Calculated properties

1. triclinic C6H10MnN8O [P-1]: r²SCAN+rVV10 hole mass (along b) 1.1 m_e, hole mass (along a) 38 m_e
2. tetragonal Be2Na6O5 [P4_2/mnm]: r²SCAN hole mass (in the ab plane) 2.7 m_e
3. Sm3CoGaS7 [P63]: r²SCAN hole mass (in the ab plane) 13 m_e, hole mass (along c) 2.7 m_e
4. tetragonal AgBaFTe [P4/nmm]: r²SCAN+rVV10 hole mass (in the ab plane) 0.46 m_e, hole mass (along c) 41 m_e